r2SCAN gives Cd3ZnSe2Te2 [P3m1] a harmonic average of the effective mass of holes over crystal directions of 0.293 m₀.